First-principles data

Formula & Space group & Functional & Result & experiment \\
\hline
LiMn2CuAs2 & P4/nmm & r2SCAN meta-GGA & ΔE$_{f}$ -0.46 eV per atom & - \\
hafnium lead carbide MAX phase & - & r2SCAN meta-GGA & magnetization M 0.00 Bohr magnetons per atom & - \\
IrAsP & #14 & r2SCAN meta-GGA & volume 16.5 Å3/atom & - \\
6R-calcium disilicide & #166 & r2SCAN+rVV10 & ρ$_{calc}$ 2.46 g/cc; decomposition energy (negative if stable) -16 meV/atom; cohesion energy 4.39 eV per atom; electronic density of states at the Fermi level N(E$_{F}$) 0.15 per eV per atom & density = 2.5 g/cm³ (298 K) \\